| Compound | Symmetry | Functional | Remark | Net magnetic moment [μB per atom] |
|---|---|---|---|---|
| tripotassium arsenide | P6_3/mmc, No. 194 | vdW-DF3-opt2 | - | 0.00 |
| LiThCu4 | F-43m, No. 216 | PBE | - | 0.00 |
| RbBaZrNbO6 | F-43m, No. 216 | r²SCAN | - | 0.00 |
| tin(II) tungstate | P2_1/c, No. 14 | r²SCAN | - | 0.00 |
| HgInF4 | P-1, No. 2 | r²SCAN | - | 0.00 |
| ZrTiGeO6 | P312, No. 149 | r²SCAN | - | 0.00 |
| potassium hexabromopalladate | Fm-3m, No. 225 | r²SCAN | - | 0.00 |
| RbBiF4 | P4/mmm, No. 123 | r²SCAN | - | 0.00 |
| strontium hexafluoroplumbate(IV) | R-3, No. 148 | PBEsol | - | 0.00 |
| ordered Hg0.2Zn0.8Te | I-4, No. 82 | r2SCAN+rVV10 | - | 0.00 |
| DyWB4 | Pbam, No. 55 | r²SCAN | 4f moments left out | 0.00 |
| Sr4Ni4Ge | P3m1, No. 156 | r²SCAN | the magnetic order is undecided | 0.07 |
| MgGeP2 | P-4m2 | r²SCAN | - | 0.00 |
| half-Heusler VRuSb | F-43m, No. 216 | r²SCAN | - | 0.00 |
| Nb2O4IBr | Pm | rev-vdW-DF2 | - | 0.00 |
| Tl2PbHfS4 | C2/c, No. 15 | r2SCAN+rVV10 | - | 0.00 |